Calculated properties

Compound, System, Theory, Remark, Standard Gibbs energy change at 25 °C [kJ/mol]
"aqueous conversion of [Au(C2HO4)(H2O)3]²⁺ (square planar, singlet, ligand bound by 1 carboxyl O, protonated at carboxyl O) to [Au(C2HO4)(H2O)2]²⁺ (square planar, singlet, ligand bound by 2 carboxyl O, protonated at carboxyl O)", "balanced by liquid water; ligand, in any protonation state: oxalate", ωB97M-V/SMD//B3LYP-D4 with no outer waters, not checked against measurements, -6.3
"aqueous conversion of [Bi(C5H7O2)(OH)(H2O)2]⁺ (roughly square pyramidal, singlet, ligand bound by 2 carbonyl O) to [Bi(C5H7O2)(OH)(H2O)3]⁺ (pentagonal pyramidal, singlet, ligand bound by 2 carbonyl O)", "balanced by liquid water; ligand, in any protonation state: acetylacetonate", PBE0-D3(BJ)/SMD//B3LYP-D4 with no outer waters, not checked against measurements, 4.2
"the aqueous conversion of [La(HSO4)(H2O)7]²⁺ (square antiprismatic, singlet, ligand bound by 1 sulfuryl O, protonated at sulfuryl O) to [La(HSO4)(H2O)8]²⁺ (capped square antiprismatic, singlet, ligand bound by 1 sulfuryl OH, protonated at coordinated sulfuryl O)", "balanced by liquid water; ligand, in any protonation state: sulfate", r2SCAN-D4/SMD//B3LYP-D4 with no outer waters, not checked against measurements, 15.3
"the aqueous conversion of [Mn(C2H4NO2)(OH)(H2O)3] (octahedral, sextet, ligand bound by 1 amine N and 1 carboxyl O) to [Mn(C2H4NO2)(OH)(H2O)2] (trigonal bipyramidal, sextet, ligand bound by 1 amine N and 1 carboxyl O)", "balanced by liquid water; ligand, in any protonation state: glycinate", ωB97M-V/SMD//B3LYP-D4 with 12 explicit outer waters and a learned potential's vibrations, not checked against measurements; unsure by about 10 kJ/mol, 14.0
"aqueous conversion of [Hf(C2O4)(OH)(H2O)4]⁺ (pentagonal bipyramidal, singlet, ligand bound by 2 carboxyl O) to [Hf(C2O4)(OH)(H2O)5]⁺ (dodecahedral, singlet, ligand bound by 2 carboxyl O)", "balanced by liquid water; ligand, in any protonation state: oxalate", ωB97M-V/SMD//B3LYP-D4 with no outer waters, not checked against measurements, 12.7
"aqueous conversion of [Ba(H2O)9]²⁺ (tricapped trigonal prismatic, singlet) to [Ba(H2O)7]²⁺ (capped trigonal prismatic, singlet)", balanced by liquid water, LC-ωPBE-D3(BJ)/SMD//B3LYP-D4 with no outer waters, not checked against measurements, -4.9
"aqueous conversion of [Mg(C10H12N2O8)(H2O)]²⁻ (distorted octahedral, singlet, ligand bound by 2 amine N and 3 carboxyl O) to [Mg(C10H12N2O8)]²⁻ (octahedral, singlet, ligand bound by 2 amine N and 4 carboxyl O)", "balanced by liquid water; ligand, in any protonation state: ethylenediaminetetraacetate", LC-ωPBE-D3(BJ)/SMD//B3LYP-D4 with no outer waters, not checked against measurements, -17.9
"aqueous conversion of [TiO(H3SiO4)2(OH)2]²⁻ (distorted square pyramidal, singlet, ligand bound by 2 O, protonated at O ×6) to [Ti(H3SiO4)2(OH)4]²⁻ (octahedral, singlet, ligand bound by 2 O, protonated at O ×6)", "balanced by liquid water; ligand, in any protonation state: silicate", ωB97M-V/SMD//B3LYP-D4 with no outer waters, not checked against measurements, 11.2
"the aqueous conversion of [Ce(C2H5O7P2)(OH)(H2O)4] (dodecahedral, singlet, ligand bound by 3 phosphoryl O, protonated at alcohol O and phosphoryl O) to [Ce(C2H5O7P2)(OH)(H2O)4] (square antiprismatic, singlet, ligand bound by 1 alcohol O and 2 phosphoryl O, protonated at phosphoryl O ×2)", "ligand, in any protonation state: 1-hydroxyethane-1,1-diphosphonate", LC-ωPBE-D3(BJ)/SMD//B3LYP-D4 with no outer waters, not checked against measurements, -2.3
"aqueous conversion of [RuO2(C3H3O4)(OH)(H2O)] (trigonal bipyramidal, triplet, ligand bound by 1 carboxyl O, protonated at carboxyl O) to [RuO2(C3H3O4)(OH)(H2O)] (trigonal bipyramidal, singlet, ligand bound by 1 carboxyl O, protonated at carboxyl O)", "ligand, in any protonation state: malonate", r2SCAN-D4/SMD//B3LYP-D4 with no outer waters, not checked against measurements, 5.5
"aqueous conversion of [Sn(C2H3O2)2(H2O)2] (seesaw, singlet, ligand bound by 2 carboxyl O) to [Sn(C2H3O2)2(H2O)] (pyramidal, with the ion at the apex, singlet, ligand bound by 3 carboxyl O)", "balanced by liquid water; ligand, in any protonation state: acetate", ωB97M-V/SMD//B3LYP-D4 with 12 explicit outer waters and a learned potential's vibrations, not checked against measurements; unsure by about 10 kJ/mol, 11.0
"aqueous conversion of [Ni(OH)(H2O)5]²⁺ (octahedral, quartet) to [Ni(OH)(H2O)5]²⁺ (octahedral, doublet)", -, ωB97M-V/SMD//B3LYP-D4 with 12 explicit outer waters and a learned potential's vibrations, "not checked against measurements; unsure by about 10 kJ/mol; a ligand is largely a radical, so the oxidation state is only formal", 12.0
"aqueous conversion of [As(H2PO4)2(OH)4]⁻ (octahedral, singlet, ligand bound by 2 phosphoryl O, protonated at phosphoryl O ×4) to [AsO(HPO4)(H2PO4)(OH)]⁻ (tetrahedral, singlet, ligand bound by 2 phosphoryl O, protonated at phosphoryl O ×3)", "balanced by liquid water; ligand, in any protonation state: phosphate", ωB97M-V/SMD//B3LYP-D4 with no outer waters, not checked against measurements, 3.1
"aqueous conversion of [Pd(C5H7O2)(OH)(H2O)] (square planar, singlet, ligand bound by 2 carbonyl O) to [Pd(C5H7O2)(OH)(H2O)2] (square planar, singlet, ligand bound by 1 C)", "balanced by liquid water; ligand, in any protonation state: acetylacetonate", LC-ωPBE-D3(BJ)/SMD//B3LYP-D4 with no outer waters, not checked against measurements, 28.4
"aqueous conversion of [Cr(C2H7NO)(C2H8NO)(OH)(H2O)2]³⁺ (octahedral, quartet, ligand bound by 2 alcohol OH and 1 amine N, protonated at amine N and coordinated alcohol O ×2) to [Cr(C2H7NO)(C2H8NO)(OH)(H2O)3]³⁺ (octahedral, quartet, ligand bound by 1 alcohol OH and 1 amine N, protonated at alcohol O, amine N and coordinated alcohol O)", "balanced by liquid water; ligand, in any protonation state: ethanolamine", ωB97M-V/SMD//B3LYP-D4 with no outer waters, not checked against measurements, 11.4
"aqueous conversion of [Bi(C2HO4)(H2O)6]²⁺ (dodecahedral, singlet, ligand bound by 2 carboxyl O, protonated at carboxyl O) to [Bi(C2HO4)(H2O)7]²⁺ (dodecahedral, singlet, ligand bound by 1 carboxyl O, protonated at carboxyl O)", "balanced by liquid water; ligand, in any protonation state: oxalate", LC-ωPBE-D3(BJ)/SMD//B3LYP-D4 with no outer waters, not checked against measurements, 25.8
"aqueous conversion of [Mn(C6H5O7)(H2O)3] (octahedral, quintet, ligand bound by 1 alcohol O and 2 carboxyl O, protonated at carboxyl O) to [Mn(C6H6O7)(OH)(H2O)2] (octahedral, quintet, ligand bound by 1 alcohol OH and 2 carboxyl O, protonated at carboxyl O and coordinated alcohol O)", "balanced by liquid water; ligand, in any protonation state: citrate", ωB97M-V/SMD//B3LYP-D4 with 12 explicit outer waters and a learned potential's vibrations, not checked against measurements; unsure by about 10 kJ/mol, 13.0
"aqueous conversion of [Pb(C2H5O7P2)(H2O)3]⁻ (roughly square pyramidal, singlet, ligand bound by 2 phosphoryl O, protonated at alcohol O and phosphoryl O) to [Pb(C2H5O7P2)]⁻ (trigonal pyramidal, singlet, ligand bound by 3 phosphoryl O, protonated at alcohol O and phosphoryl O)", "balanced by liquid water; ligand, in any protonation state: 1-hydroxyethane-1,1-diphosphonate", PBE0-D3(BJ)/SMD//B3LYP-D4 with no outer waters, not checked against measurements, -23.6
"aqueous conversion of [Ga(C5H8NO2)(H2O)4]²⁺ (octahedral, singlet, ligand bound by 1 amine N and 1 carboxyl O) to [Ga(C5H9NO2)(OH)(H2O)4]²⁺ (octahedral, singlet, ligand bound by 1 carboxyl O, protonated at amine N)", "balanced by liquid water; ligand, in any protonation state: L-prolinate", ωB97M-V/SMD//B3LYP-D4 with no outer waters, not checked against measurements, 4.6
"aqueous conversion of [Mn(H3SiO4)(OH)(H2O)4] (octahedral, sextet, ligand bound by 1 O, protonated at O ×3) to [Mn(H3SiO4)(OH)(H2O)3] (trigonal bipyramidal, sextet, ligand bound by 1 O, protonated at O ×3)", "balanced by liquid water; ligand, in any protonation state: silicate", ωB97M-V/SMD//B3LYP-D4 with no outer waters, not checked against measurements, 1.0
"aqueous conversion of [Mn(C2H3O2)(OH)(H2O)4] (octahedral, sextet, ligand bound by 1 carboxyl O) to [Mn(C2H3O2)(OH)(H2O)3] (octahedral, sextet, ligand bound by 2 carboxyl O)", "balanced by liquid water; ligand, in any protonation state: acetate", ωB97M-V/SMD//B3LYP-D4 with 12 explicit outer waters and a learned potential's vibrations, not checked against measurements; unsure by about 10 kJ/mol, 10.0
"aqueous conversion of [Sc(C5H7O2)(OH)(H2O)3]⁺ (octahedral, singlet, ligand bound by 2 carbonyl O) to [Sc(C5H7O2)(OH)(H2O)4]⁺ (capped trigonal prismatic, singlet, ligand bound by 2 carbonyl O)", "balanced by liquid water; ligand, in any protonation state: acetylacetonate", ωB97M-V/SMD//B3LYP-D4 with 12 explicit outer waters and a learned potential's vibrations, not checked against measurements; unsure by about 10 kJ/mol, 5.0
"aqueous conversion of [Pd(C2HO4)(H2O)3]⁺ (square planar, singlet, ligand bound by 1 carboxyl O, protonated at carboxyl O) to [Pd(C2HO4)(H2O)2]⁺ (square planar, singlet, ligand bound by 2 carboxyl O, protonated at carboxyl O)", "balanced by liquid water; ligand, in any protonation state: oxalate", PBE0-D3(BJ)/SMD//B3LYP-D4 with no outer waters, not checked against measurements, 7.5
"the aqueous conversion of [Hg(C10H12N2O8)(H2O)]²⁻ (distorted capped trigonal prismatic, singlet, ligand bound by 2 amine N and 4 carboxyl O) to [Hg(C10H12N2O8)]²⁻ (octahedral, singlet, ligand bound by 2 amine N and 4 carboxyl O)", "balanced by liquid water; ligand, in any protonation state: ethylenediaminetetraacetate", ωB97M-V/SMD//B3LYP-D4 with no outer waters, not checked against measurements, -1.1